With rev-vdW-DF2//r2SCAN+rVV10, we obtain for the reaction C4H10O3P* + H2O → BuPO3H2 + OH* at a full inhibitor layer of butylphosphonic acid (bound by BuPO3H2 + OH* → PC4H10O3* + H2O; 0.7 per nm²) on methylated a-SiO$_{2}$ slab modeling SiOCH, bearing 2.8 Si-CH$_{3}$ groups and 1.4 OH groups per nm² (1.45 nm² cell) (remark: r2SCAN+rVV10 missed its lab check on layers' densities and losses; one patch of a glass that a learned potential made; the slab may have a lower form) a reaction energy (from the separated reactants to the separated products) of 0.48 eV. With r2SCAN + a Boltzmann size-effect model, we obtain for Ni$_{2}$ZrSi$_{2}$ [I4/mmm, no. 139] ((110) top surface, current in that plane and perpendicular to [1-10], single crystal with fully diffuse surfaces) (remark: not checked against measurements; its bulk resistivity comes from a calculation that missed its lab check) a square-wire resistivity at 295 K (5 nm wide) of 21.8 μΩ cm, a square-wire resistivity at 295 K (10 nm wide) of 15.2 μΩ cm and a square-wire resistivity at 295 K (20 nm wide) of 11.8 μΩ cm.